DFT results

Task: estimate the HISS result for the (110) surface plane of AuZn4Ga (P4/mmm) (7.3 Å slab) (remark: doubtful).
Answer: electronic DOS in a window of about ±0.2 eV centered on the Fermi energy 0.199 states/eV per atom

Task: estimate the DFT-HSE06 result for the (100) surface plane of MgAg2Cu (I4/mmm) (4.0 Å slab) (remark: doubtful).
Answer: vacuum work function 3.90 eV

Q: What does DFT (LDA) give for the (110) surface plane of Pd3NiCu2 (P4/mmm) (8.3 Å slab)?
A: The electronic DOS in a window of about ±0.2 eV centered on the Fermi energy is 1.056 states/eV per atom, the spin polarisation in the vicinity of the Fermi level is -56.11 % and the maximum site-projected spin moment is 0.853 μ_B.

Task: estimate the SevenNet-0 (machine-learned potential) result for Ba8SrCa3N4Bi4 (I4/mmm).
Answer: mean atomic volume 32.4 Å3/atom

Task: estimate the r2SCAN+SOC result for Ca2YAu3 (Cmmm).
Answer: mean atomic volume 23.1 Å3/atom

Q: What does AM05 give for a cadmium dopant on a tin site in MoSn2 (I4/mcm) (1-in-16 replacement) (remark: doubtful: it includes the strain energy of another functional's geometry)?
A: The energy of substitution is 1.09 eV.

Task: estimate the MS1 result for NbRhCo4 (F-43m).
Answer: electronic DOS in a window of about ±0.4 eV centered on the Fermi energy 0.990 states/eV per atom, spin polarisation in the vicinity of the Fermi level -51.45 % and maximum site-projected spin moment 1.715 μ_B

Q: What does HSEsol give for the (001) surface plane of MnIr4 (I4/m) (5.7 Å slab) (remark: not the ground state)?
A: The vacuum work function is 5.28 eV.